Simulation summary

Formula, Space group, System, Functional, Remark, Result
cubic VCrMnGe, F-43m, -2.4% strain applied along the [110] axis, GGA-PBEsol, doubtful, atomic volume 11.8 Å3/atom
tetragonal HfTaO4, P4/nmm, -, WC, doubtful: it includes the strain energy of another functional's geometry, formation enthalpy -3.08 eV/atom
rutile VO2, P42/mnm, +1.5% shear strain between [110] and [001], r²SCAN, -, magnetization M 0.33 μB per atom
Mg4PbP2Sb2, P4/mmm, -, GGA-PBEsol, -, formation enthalpy -0.19 eV/atom
MoFe3, Pm-3m, -, r²SCAN, doubtful, formation enthalpy 0.36 eV/atom
orthorhombic RuNi5Si6, Pmm2, -, GGA-PBEsol, -, K0 201 GPa
trigonal Al6Te2Se3S, P3m1, (0001)-plane biaxial strain: -2%, HSE06+D3, -, εzz (z normal to the (0001) plane) 1.143 %
double perovskite LiLa2RuO6, -, "+2% [100] uniaxial strain, lateral dimensions fixed", HSE, -, magnetization M 0.30 μB per atom
Au2InBi, Pmmm, -, r²SCAN, without LO-TO splitting, highest-frequency Γ mode without LO–TO splitting 113 cm⁻¹
BiOI, -, "free-standing 2D crystal, under an in-plane biaxial strain of +2.25%", rSCAN, -, valence band maximum below the vacuum level 6.80 eV
orthorhombic SrCaBeP2, Cmc21, -, GGA-PBEsol, -, computed lowest direct band-gap energy E_dir 0.927 eV
tetragonal Ni2CoAl4, P4/mmm, -, r²SCAN, -, magnetization M 0.21 μB per atom
Ba4Fe, Pm-3m, -, MACE-MPA-0 (machine-learned potential), -, atomic volume 52.0 Å3/atom
tetragonal Li2RaPbSe4, I-42m, -, r²SCAN, -, formation enthalpy -1.23 eV/atom
hexagonal WZr2S4Se2, P-6m2, -, optPBE-vdW, -, N(E) within ~0.2 eV of EF 0.403 states/eV per atom
trigonal Pd2AuCuSn4, P312, -, MACE-MPA-0 (machine-learned potential), -, polycrystalline shear modulus in the Voigt-Reuss-Hill approximation 21.31 GPa; modulus of elasticity (Hill average) 58.79 GPa; maximum phonon frequency at Γ (simulation cell) 201.9 cm⁻¹; ΔE vs. P-3m1 order 8.095 meV atom⁻¹; Voigt-Reuss-Hill Poisson ratio ν_VRH 0.379; longitudinal wave speed cL in a polycrystal 3.437 km s⁻¹
tetragonal GaAl4N2P3, I-4m2, -, TM, -, formation enthalpy -0.61 eV/atom
tetragonal Zn2AuAl, P4/mmm, lattice parameters set to Ag2AuAl values, r²SCAN, -, computed band-gap energy 0.00 eV
monoclinic LiAlSiGeO6, P2, -, G0W0+BSE, -, lowest direct exciton binding energy 1.281 eV; lowest dipole-allowed exciton energy 6.888 eV; real part of the complex refractive index at 589 nm with excitonic effects 1.543
orthorhombic Nb2MoO8, Cmm2, at 7.5 GPa, MS-PBEl, -, computed lowest direct band-gap energy E_dir 1.976 eV
monoclinic Na3TaF8, C2/c, at 6 GPa, LMBJ, -, computed lowest direct band-gap energy E_dir 7.929 eV
PdMoO4, P2/c, -, mTASK, -, N(E) within ~0.4 eV of EF 0.386 states/eV per atom
orthorhombic In2B2As3Sb, Fmm2, -, HSE, -, N(E) within ~0.2 eV of EF 0.011 states/eV per atom
cubic TaIrAgAl, F-43m, -, MACE-MPA-0 (machine-learned potential), -, formation enthalpy -0.22 eV/atom